At the r²SCAN level, orthorhombic Co2IrRu3Nb2 in Pmm2, #25 (15 GPa) shows a volume of 13.1 A^3/atom.
At the HISS level, Ni3Ga in I4/mmm (-1.5% uniaxial strain along [110]) shows a volume of 10.9 A^3/atom.
According to GGA-PBEsol, MnFe5Pd2 in Pmmm has a volume of 12.6 A^3/atom.
According to rev-vdW-DF2, KOsOBr4 in C2/m (-1.6% uniaxial strain along [001]) has a volume of 24.9 A^3/atom.
According to GGA-PBEsol, trigonal AlFeCu2O4 in P-3m1, #164 (+1% biaxial strain parallel to (10-10)) has a volume of 9.9 A^3/atom.
At the AM05 level, orthorhombic Sn4S3Te in Amm2, #38 shows a volume of 26.2 A^3/atom.
At the GGA-PBEsol level, AuGe4CdSb4 in P2 (at 3 GPa) shows a volume of 22.3 A^3/atom.
At the SCAN level, WRh2Al in P4/mmm (-2% biaxial strain in the (100) plane) shows a volume of 13.3 A^3/atom.
At the GGA-PBEsol level, cubic double perovskite NbAlSr2O6 (-1.5% biaxial strain parallel to (001)) shows a volume of 11.5 A^3/atom.
According to GGA-PBEsol, orthorhombic MoTi4GeSi2 in Cmcm, #63 has a volume of 14.6 A^3/atom.
At the rev-vdW-DF2 level, rhombohedral Ir2Se3 in R-3m, #166 shows a volume of 20.1 A^3/atom.
According to HSE, rhombohedral Rh3Li2NaS6 in R-3, #148 (ε_[0001] = +0.8%, uniaxial) has a volume of 16.5 A^3/atom.
At the r²SCAN level, monoclinic Zn2K2Rb2SiGe in Cm, #8 shows a volume of 32.7 A^3/atom.
At the PET-OMat-S (machine-learned potential) level, rhombohedral Mo2Ti2WC5 in R3m, #160 (-1.2% biaxial strain parallel to (0001)) shows a volume of 10.2 A^3/atom.
According to GGA-PBEsol, LaRu2Ga in Cmcm has a volume of 19.4 A^3/atom.
According to PET-MAD-S 1.6 (machine-learned potential), rhombohedral Au4BaSb2 in R-3m, #166 has a volume of 24.9 A^3/atom.